crystal, system, functional, remark, result
gas-phase abstraction Ru(cymene)(tmm) + H → Ru(cyclo[C(C(CH3)2)CHCHC(CH3)CHCH])(tmm) + H2, "cymene: p-cymene, tmm: trimethylenemethane", PW6B95-D3(BJ)//ωB97X-D3(BJ), the same calculation in ωB97M-V missed its lab check on activation energies, ΔH‡(298 K) relative to separated reactants on the doublet surface 5.3 kJ mol⁻¹
low-density non-crystalline InGaZnO₄ (mass density 5.53 g/cm³), "O atom (neighbours In at 2.10 Å (which has 5 O), In at 2.17 Å (5 O), In at 2.26 Å (6 O), In at 2.35 Å (6 O); 2.31 Å from the defect) at an O vacancy (charge +2; the missing O was bonded to 2 In and 2 Ga; nearest metals In at 2.3 Å, Ga at 2.5 Å, In at 2.6 Å, Ga at 3.0 Å and Ga at 3.3 Å)", HSE06 ΔSCF on r²SCAN geometries, "not checked against measurements; a learned potential made the glass; without the cell's charged background, about 0.2 eV higher per unit of positive charge", XPS chemical shift ΔE_b of the O 1s level relative to its mean in the defect-free film 0.35 eV
"Si(100)-2×1:H, with a single H on every dimer atom", "bis(2,4-dimethylpentadienyl)ruthenium adsorbed, 1.18 nm² periodic slab model", transition-state theory on HSE06-D3(BJ)//r²SCAN+rVV10, not checked against measurements; crowded by its periodic images, "activation energy for molecular desorption from the Arrhenius equation at 250 °C 0.62 eV; 150 °C rate constant for desorption as the intact molecule, as log10(k/s⁻¹) 10.0; 250 °C rate constant for desorption as the intact molecule, as log10(k/s⁻¹) 11.4; 350 °C rate constant for desorption as the intact molecule, as log10(k/s⁻¹) 12.4; 450 °C rate constant for desorption as the intact molecule, as log10(k/s⁻¹) 13.0"
an isolated pair of neutral Os and Bi atoms, "lowest electronic state found, spin-unrestricted", scalar-relativistic Hartree-Fock, unlike r2SCAN's, N_α − N_β at R = 0.45 Å 3; N_α − N_β at R = 1 Å 3; N_α − N_β at R = 1.1 Å 3; N_α − N_β at R = 1.2 Å 3; N_α − N_β at R = 1.3 Å 3; N_α − N_β at R = 2.2 Å 5